First-principles data

Gallium incorporated on the silicon sublattice (next to 3 C) in Ge2SiC (Pm, #6) (substituted fraction x = 1/6) was studied in DFT-r2SCAN, where its electronic density of states near the Fermi level (within about 0.4 eV) equals 0.074 states/eV per atom.
Manganese incorporated on the molybdenum sublattice (next to 8 Ge and 2 Si) in MoGeSi (P4/mmm, #123) (substituted fraction x = 1/8) was studied in DFT-PBEsol, where its electronic density of states near the Fermi level (within about 0.4 eV) equals 0.218 states/eV per atom, its spin polarisation near the Fermi level equals 8.42 %, its total magnetic moment per cell equals 0.616 Bohr magnetons and its largest single-site spin moment (m_max) equals 0.707 Bohr magnetons.
Within DFT-HSE06, Ta8V (I4/mmm, #139) is found to have an electronic density of states near the Fermi level (within about 0.4 eV) of 1.199 states/eV per atom.
Gold incorporated on the palladium sublattice (5-fold site) in Sr3Pd4Sn7 (P-1, #2) (substituted fraction x = 1/8) was studied in DFT-HSE06, where its electronic density of states near the Fermi level (within about 0.4 eV) equals 0.373 states/eV per atom.
Strontium incorporated on the calcium sublattice (4-fold site) in Ca5Sn3H (Fmmm, #69) (substituted fraction x = 1/20) was studied in HISS, where its electronic density of states near the Fermi level (within about 0.4 eV) equals 0.387 states/eV per atom.
Gallium incorporated on the tin sublattice (site 2 of 3) in Ca2AgZn3Sn4 (C222, #21) (substituted fraction x = 1/12) was studied in r2SCAN+SOC, where its electronic density of states near the Fermi level (within about 0.4 eV) equals 0.251 states/eV per atom.
ZrCuGa (Pnma, #62) was studied in DFT (LDA), where its electronic density of states near the Fermi level (within about 0.4 eV) equals 0.690 states/eV per atom.
Zinc incorporated on the copper sublattice (site 1 of 3) in MgCu9Sn2 (R-3m, #166) (11.1% Zn-doped) was studied in DFT-PBEsol, where its electronic density of states near the Fermi level (within about 0.4 eV) equals 0.312 states/eV per atom.
Within DFT-r2SCAN, zinc incorporated on the silver sublattice (8-fold site) in Mg5Ag4Cu (P4/mmm, #123) (substituted fraction x = 1/16) is found to have an electronic density of states near the Fermi level (within about 0.4 eV) of 0.258 states/eV per atom.
Within SOGGA, niobium incorporated on the tantalum sublattice in Ba3Ta2O7 (I4/mmm, #139) (substituted fraction x = 1/4) is found to have an electronic density of states near the Fermi level (within about 0.4 eV) of 0.253 states/eV per atom.
Within DFT-r2SCAN, a neutral copper monovacancy (next to 2 Ag, 8 Cu and 2 Ir) in IrAgCu6 (P4/mmm, #123) (calculated in a cell of 32 atoms) is found to have an electronic density of states near the Fermi level (within about 0.4 eV) of 0.573 states/eV per atom.
NbW3Se8 (Pmm2, #25) was studied in r2SCAN+D3(BJ), where its electronic density of states near the Fermi level (within about 0.4 eV) equals 0.261 states/eV per atom.